{"compound": "FeLa2LiO6", "space_group": "R-3", "system": "Hf dopant on a La site, sublattice concentration 1/8", "method": "M05-2X", "remark": "not the ground state; doubtful", "calculated largest energy gap near the Fermi level [eV]": 4.310}